{"compound": "anatase (TiO2)", "system": "Y–H complex (Y_Ti–H_i), charge +1, spin 1/2, about Cs symmetry, nucleus: Ti with 6 O at 1.83 to 2.13 Å, 2.13 Å from the atom with the most spin", "method": "r²SCAN on HSE06 geometries", "remark": "a lower, rearranged state exists; in a test radical the isotropic part was over 25% off the all-electron value", "isotropic ⁴⁷Ti hyperfine coupling a [MHz]": 3.90, "axial ⁴⁷Ti hyperfine coupling b (A∥ = a + 2b) [MHz]": -0.17}